DFT results

| Crystal | Space group | Case | Method | Remark | Result |
|---|---|---|---|---|---|
| fluorine substituting for oxygen in amorphous indium gallium zinc oxide (In:Ga:Zn = 1:3:6) | - | oxygen position formerly bound to one gallium (1.93 Å) and three zinc atoms (1.96, 1.99, 2.05 Å) | HSE06 | a learned potential made the glass; not checked against measurements; one site in one model | reaction energy of filling the O vacancy (negative if favourable) (from ½F2, charge 0 when empty and +1 when filled, Fermi level at the conduction band minimum) -4.37 eV; reaction energy of filling the O vacancy (negative if favourable) (from ½F2, charge +2 when empty and +1 when filled, Fermi level at the conduction band minimum) -4.16 eV |
| MgNi2P | Pnma | r2SCAN structure, axes c < b < a | HSE06 + Boltzmann transport with a constant mean free path | not checked against measurements | transverse orbital magnetoresistance Δρ/ρ (averaged over three axes, with field times mean free path at 100 T nm) 4.3 %; transverse orbital magnetoresistance Δρ/ρ (averaged over three axes, with field times mean free path at 1000 T nm) 86 %; longitudinal orbital magnetoresistance Δρ/ρ (averaged over three axes, with field times mean free path at 100 T nm) 1.9 %; longitudinal orbital magnetoresistance Δρ/ρ (averaged over three axes, with field times mean free path at 1000 T nm) 29 % |
| aniline adsorbed on TiN(111), with a full layer of O in the places of the next N, and H on one O in three | - | molecular adsorption, coverage 1.08 nm⁻² | r²SCAN+rVV10 | not checked against measurements; an idealized termination | adsorption energy (negative if bound) -0.91 eV |
| β-gallium(III) oxide | C2/m, monoclinic | Va_O-Mg_Ga complex, charge 0, spin 1/2, on the O site with 3 Ga at a mean 1.91 Å and the Ga site with 6 O at a mean 2.00 Å, about C1 symmetry, nucleus: O with 3 Ga at 1.88 to 2.04 Å and 1 Mg at 2.11 Å, 4.26 Å from the atom with the most spin | HSE06 | this charge is never the stable one | isotropic ¹⁷O hyperfine coupling a -15.3 MHz; axial ¹⁷O hyperfine coupling b (A∥ = a + 2b) -1.60 MHz; quadrupole coupling eQVzz/h of ¹⁷O -3.64 MHz; field-gradient asymmetry η 0.79; net spin on the atom (in its Voronoi cell) 0.012 electrons; net s spin on the atom (in its PAW sphere) 0.002 electrons |
| zinc-blende InSb | F-43m | Te on Sb's site | HSE06 | this method missed its lab check | highest stable charge 1 e; lowest stable charge 0.00 e |
| the gas-phase ion-pair formation e⁻ + W(CO)5 → W(CO)4⁻ + CO⁺ + e⁻ | - | - | ωB97M-V//ωB97X-D3(BJ) | not checked against measurements | thermochemical threshold energy at 0 K 14.19 eV |
| NiH(tmeda)Cl + SiH₃SiH₂Cl product channel of the gas-phase Ni(tmeda)Cl₂ + Si₂H₆ reaction | - | tmeda: tetramethylethylenediamine | transition-state theory with Eckart tunneling on PW6B95-D3(BJ)//ωB97X-D3(BJ) | not checked against measurements | log10 of the rate constant in cm³ molecule⁻¹ s⁻¹ (100 °C, high-pressure limit) -25.2; log10 of the rate constant in cm³ molecule⁻¹ s⁻¹ (200 °C, high-pressure limit) -23.1; log10 of the rate constant in cm³ molecule⁻¹ s⁻¹ (300 °C, high-pressure limit) -21.8; log10 of the rate constant in cm³ molecule⁻¹ s⁻¹ (400 °C, high-pressure limit) -20.8 |
| InGaZnO₄ (IGZO) | P2/m, monoclinic | Li_Zn-Al_Zn complex, Ga and Zn ordered in rows, charge 0, atom: Li with 5 O at 1.94 to 2.47 Å, part of the defect | r2SCAN | - | Bader charge of Li (ground state) 0.86 e |
| the reaction Mo(acac)3(g) + 9/2 N2H4(g) → Mo(s) + 9 HCN(g) + 6 CO(g) + 15 H2(g) | - | acac: acetylacetonate | optB88-vdW//rev-vdW-DF2 | this method missed its lab check, putting depositions too far uphill | electronic reaction energy 20.34 eV; reaction free energy with each gas at 1 bar (200 °C) -0.45 eV; reaction free energy with each gas at 1 bar (300 °C) -3.90 eV; reaction free energy with each gas at 1 bar (400 °C) -7.37 eV |
| beta-Si3N4 | P63/m | Sn on Si's site, in its lowest form at each charge | HSE06 | not checked against measurements | transition level above valence band (0/-2) 4.26 eV; pressure coefficient of the transition level's height above the valence band (0/-2) -4 meV/GPa; pressure coefficient of the transition level's depth below the conduction band (0/-2) 18 meV/GPa |
| A-type lanthana | - | Oᵢ-Hᵢ complex, charge 0, spin 1/2, about Cs symmetry, nucleus: O with 4 La at 2.35 to 2.50 Å, 2.7 Å from the atom with the most spin | HSE06 | this charge is never the stable one | principal ¹⁷O hyperfine value (smallest in size) 0.28 MHz; principal ¹⁷O hyperfine value (middle in size) 0.61 MHz; principal ¹⁷O hyperfine value (largest in size) -8.14 MHz; core-polarization part of the isotropic ¹⁷O hyperfine coupling 2.22 MHz |
| gas-phase ion-pair formation e⁻ + NEt3 → NEt2⁺ (rearranged) + C2H5⁻ + e⁻ | - | parent molecule: triethylamine | B2GP-PLYP-D3(BJ)//ωB97X-D3(BJ) | not checked against measurements | thermochemical threshold energy at 0 K 8.46 eV |
| one In atom on free-standing pristine hexagonal bilayer SiO2 | - | at the transition state for passing through | r²SCAN+rVV10 | - | deformation energy of the sheet 0.23 eV |
| migration of one CH₃CH(CH₂)CH₃ group from surface-bound Al(CH₃CH(CH₂)CH₃)3Br to surface-bound TiBr₃ to produce Al(CH₃CH(CH₂)CH₃)2Br* and Ti(CH₃CH(CH₂)CH₃)Br₃* on the Al-terminated Al₃Ti(110) slab | - | - | rev-vdW-DF2 | this method puts whole depositions too far uphill; the program warned about an electronic state | reaction energy (each species adsorbed separately) -0.44 eV |
| gaseous RhF(CO)2 | - | name: dicarbonylfluororhodium | r²SCAN-D4//ωB97X-D3(BJ) | not checked against measurements | vertical ionization energy 9.64 eV; adiabatic ionization energy 9.58 eV; vertical electron affinity 1.60 eV; adiabatic electron affinity 2.11 eV; anion vertical detachment energy 2.60 eV |
| interstitial Cl in amorphous In-Ga-Zn oxide (In:Ga:Zn = 10:1:1) | - | at a site where it rests at charge -1 as a chloride ion, with Cl bonded to Ga at 2.30 Å, In at 2.79 Å, In at 2.90 Å, In at 2.93 Å, Fermi level at the conduction band minimum, against ½Cl2 | r2SCAN | a learned potential made the glass; not checked against measurements; one site in one model; includes a lasting rearrangement of the glass | formation energy (charge -1) -0.57 eV |